First-principles data

## Sc4ZnCd3Sn4 [Imm2]
PBEsol results
average distance from Cd to its 3 nearest neighbors: 2.774 Å